crystal & space group & case & method & result \\
\hline
fluorite-type AuIn$_2$ & - & Au 4f7/2 photoelectron line & DFT-HSE06 & E$_B$ referred to the Fermi level 84.16 eV \\
Sr$_2$CaP$_2$ & Cmc2$_1$ & - & r2SCAN+rVV10 & rms atomic displacement of strontium per Cartesian direction at 0 K 0.047 angstrom; rms atomic displacement of calcium per Cartesian direction at 0 K 0.051 angstrom; rms atomic displacement of phosphorus per Cartesian direction at 0 K 0.056 angstrom \\